## CoSi2/Si(001) contact with a half-occupied Co interface layer and B dopant atoms on interfacial Si sites, at a coverage of 1.69 × 10¹⁴ atoms cm⁻²
DFT (r2SCAN) results
remark: another sort of site lies lower; the contact is strongly strained; an idealized interface; this method failed its lab check
E(Si site, interior of Si) − E(main interface site): 0.25 eV
E(Si site, 7th Si atomic layer) − E(main interface site): 0.19 eV
site energy when replacing a host atom in the third silicon atomic layer, with the main interface site taken as zero: 0.12 eV
energy for Si-site substitution in the second atomic layer of Si with respect to the main interfacial site: 0.00 eV
total energy with the impurity replacing Si in the first atomic layer of Si minus that with it at the main interface site: 0.18 eV
energy difference ΔE (Co site in the bulk-like region of CoSi2 minus main interfacial site): -0.32 eV